Simulation summary

* Hf$_{3}$TiSi$_{4}$ (space group Pm, #6): r2SCAN meta-GGA shortest Si–Si distance 2.43 Å, minimum Ti–Si interatomic distance 2.63 Å, minimum Hf–Si interatomic distance 2.65 Å
* CsNaLiAs (space group P2$_{1}$/m, #11): r²SCAN+rVV10 minimum Li–As interatomic distance 2.60 Å, minimum Na–Li interatomic distance 2.89 Å, minimum Cs–Li interatomic distance 3.52 Å